Formula  Space group  Functional  Result
Mg4VO5  I4/mmm  r2SCAN+U  energy gain ΔE of the spin-spiral (SS) state vs. the lowest collinear state 0.0 meV per magnetic atom; proportion of the spin-twist energy penalty cancelled by competing interactions 100 %; departure from collinearity between the closest mutually rotated neighbouring moments in the spiral 0.00 degrees; spin-spiral rotation angle per unit length 0 ° per nm
Mn7SiO16  Cmmm  r2SCAN+U  energy gain ΔE of the spin-spiral (SS) state vs. the lowest collinear state 1.5 meV per magnetic atom; spin-spiral rotation angle per unit length 241 ° per nm; spin-spiral period 15 angstrom; departure from collinearity between the closest mutually rotated neighbouring moments in the spiral 69 degrees
MnSiO3  P21/c  r2SCAN+U  energy gain ΔE of the spin-spiral (SS) state vs. the lowest collinear state 0.0 meV per magnetic atom; departure from collinearity between the closest mutually rotated neighbouring moments in the spiral 0.00 degrees; spin-spiral rotation angle per unit length 0 ° per nm
Al2VO5  Cmcm  r2SCAN+U  energy gain ΔE of the spin-spiral (SS) state vs. the lowest collinear state 0.0 meV per magnetic atom; departure from collinearity between the closest mutually rotated neighbouring moments in the spiral 0.00 degrees; spin-spiral rotation angle per unit length 0 ° per nm
Li3MnAl3O7  P2_1  r2SCAN+U  energy gain ΔE of the spin-spiral (SS) state vs. the lowest collinear state 0.0 meV per magnetic atom; departure from collinearity between the closest mutually rotated neighbouring moments in the spiral 0.00 degrees; spin-spiral rotation angle per unit length 0 ° per nm
VSi2O6  C2/c  r2SCAN+U  energy gain ΔE of the spin-spiral (SS) state vs. the lowest collinear state 0.0 meV per magnetic atom; proportion of the spin-twist energy penalty cancelled by competing interactions 0.00 %; departure from collinearity between the closest mutually rotated neighbouring moments in the spiral 0.00 degrees; spin-spiral rotation angle per unit length 0 ° per nm
LuV2O6  P-1  r2SCAN+U  energy gain ΔE of the spin-spiral (SS) state vs. the lowest collinear state 0.0 meV per magnetic atom; departure from collinearity between the closest mutually rotated neighbouring moments in the spiral 0.00 degrees; spin-spiral rotation angle per unit length 0 ° per nm
MnZrO3  P6_3cm  r2SCAN+U  energy gain ΔE of the spin-spiral (SS) state vs. the lowest collinear state 0.0 meV per magnetic atom; spin-spiral rotation angle per unit length 0 ° per nm; departure from collinearity between the closest mutually rotated neighbouring moments in the spiral 0.00 degrees
BaCo3(P2O7)2  P2_1/c  r2SCAN+U  energy gain ΔE of the spin-spiral (SS) state vs. the lowest collinear state 0.0 meV per magnetic atom; departure from collinearity between the closest mutually rotated neighbouring moments in the spiral 0.00 degrees; spin-spiral rotation angle per unit length 0 ° per nm
MnO2  Pbcn  r2SCAN+U  energy gain ΔE of the spin-spiral (SS) state vs. the lowest collinear state 1.0 meV per magnetic atom; spin-spiral rotation angle per unit length 250 ° per nm; spin-spiral period 14 angstrom
Mn2ZnAl  Fm-3m  r2SCAN  energy gain ΔE of the spin-spiral (SS) state vs. the lowest collinear state 0.0 meV per magnetic atom; spin-spiral rotation angle per unit length 0 ° per nm; departure from collinearity between the closest mutually rotated neighbouring moments in the spiral 0.00 degrees; proportion of the spin-twist energy penalty cancelled by competing interactions 60 %
Ca5MgFe4(CO2)2(CO3)12  P-1  r2SCAN+U  energy gain ΔE of the spin-spiral (SS) state vs. the lowest collinear state 1.3 meV per magnetic atom; spin-spiral period 15 angstrom; spin-spiral rotation angle per unit length 242 ° per nm
Y4MnCoSi4  P21/m  r2SCAN  energy gain ΔE of the spin-spiral (SS) state vs. the lowest collinear state 0.0 meV per magnetic atom; spin-spiral rotation angle per unit length 0 ° per nm; departure from collinearity between the closest mutually rotated neighbouring moments in the spiral 0.00 degrees
CsV2Se2  I4/mmm  r2SCAN+rVV10  energy gain ΔE of the spin-spiral (SS) state vs. the lowest collinear state 0.0 meV per magnetic atom; spin-spiral rotation angle per unit length 0 ° per nm; departure from collinearity between the closest mutually rotated neighbouring moments in the spiral 0.00 degrees; proportion of the spin-twist energy penalty cancelled by competing interactions 5 %
Ca3MnAsF5  P6_3mc  r2SCAN+U  energy gain ΔE of the spin-spiral (SS) state vs. the lowest collinear state 12.2 meV per magnetic atom; spin-spiral rotation angle per unit length 598 ° per nm; spin-spiral period 6 angstrom; departure from collinearity between the closest mutually rotated neighbouring moments in the spiral 60 degrees
Co5Ga6  Immm  r2SCAN  energy gain ΔE of the spin-spiral (SS) state vs. the lowest collinear state 0.0 meV per magnetic atom; departure from collinearity between the closest mutually rotated neighbouring moments in the spiral 0.00 degrees; spin-spiral rotation angle per unit length 0 ° per nm